BaSr3Zr2Sn2O12 in #107 / WC (remark: doubtful: it includes the strain energy of another functional's geometry) / mixing enthalpy with respect to P4/mmm Ba2ZrSnO6 and P4/mmm Sr2ZrSnO6: 0.403 meV/atom